crystal  symmetry  system  functional  remark  ⁷³Ge hyperfine principal value A_1 (ordered by increasing magnitude) [MHz]  ⁷³Ge hyperfine principal value A_2 (ordered by magnitude) [MHz]  germanium-73 hyperfine interaction along the principal axis of strongest coupling [MHz]
zinc-blende SiGe  -  boron-vacancy pair (B(Ge)–V(Si)), an ordered alloy, charge 0, spin 1/2, about Cs symmetry, nucleus: Ge with 3 Si at 2.41 to 2.48 Å, 3.69 Å from the atom with the most spin, mean of 2 alike  HSE06  rough, as it's sensitive to the k-mesh; the isotropic part lacks core polarization  -30.4  -31.3  -36.7
diamond-cubic Ge  -  germanium self-interstitial (Ge(i)), at the measured lattice, charge +1, spin 1/2, about Cs symmetry, nucleus: Ge with 4 Ge at 2.41 to 2.55 Å, part of the defect and with the most spin  HSE06  this charge is never the stable one; the isotropic part lacks core polarization  -54.9  -56.5  -117
argutite (GeO2)  -  nitrogen-for-oxygen substitution (N(O)), charge +2, spin 1/2, about C1 symmetry, nucleus: Ge with 6 O at 1.81 to 1.98 Å, 2.72 Å from the atom with the most spin  HSE06  this charge is never the stable one; the isotropic part lacks core polarization  -10.7  -10.8  -13.8
diamond cubic Si  Fd-3m  germanium-zinc pair (Ge(Si)–Zn(Si)), charge -1, spin 1/2, about Cs symmetry, nucleus: Ge with 3 Si at 2.38 to 2.39 Å and 1 Zn at 2.55 Å, part of the defect and with the most spin  HSE06  sensitive to the k-mesh; the isotropic part lacks core polarization  -37.5  -37.6  -92.7